* CaV4O6 (P21/m), (051) slab: r2SCAN+U (remark: with the H2O and NH3 split) adsorption energy of H2O on a metal or metalloid ion less that of NH3 -0.96 eV
* Sr2ErBiO6 (P21/c), (111) slab, on: cation: r²SCAN (remark: with the H2O and NH3 split) adsorption energy of H2O on a metal or metalloid ion less that of NH3 -1.11 eV
* Zr3SnO8 (P1), (1-10) slab, on: cation: r²SCAN (remark: with the H2O and NH3 split) adsorption energy of H2O on a metal or metalloid ion less that of NH3 -0.24 eV
* Gd3InO6 (Ia-3), (111) surface, on: cation: r²SCAN (remark: with the H2O and NH3 split) adsorption energy of H2O on a metal or metalloid ion less that of NH3 -0.79 eV
* gadolinium stannate (Gd2Sn2O7) (Fd-3m), (211) slab: r²SCAN (remark: with the H2O and NH3 split) adsorption energy of H2O on a metal or metalloid ion less that of NH3 -0.20 eV
* Li4Ni3Fe3Sn2O16 (Cm), (010) surface: r2SCAN+U (remark: with the H2O and NH3 split) adsorption energy of H2O on a metal or metalloid ion less that of NH3 -0.40 eV
* fayalite (iron orthosilicate), (010) slab, on: cation: r2SCAN+U (remark: with the H2O and NH3 split) adsorption energy of H2O on a metal or metalloid ion less that of NH3 -0.33 eV
* double perovskite lanthanum magnesium titanate, (010) slab: r²SCAN (remark: with the H2O and NH3 split) adsorption energy of H2O on a metal or metalloid ion less that of NH3 -0.80 eV
* MgMnZr2O6 (R3), (10-11) slab: r2SCAN+U (remark: with the H2O and NH3 split) adsorption energy of H2O on a metal or metalloid ion less that of NH3 -0.71 eV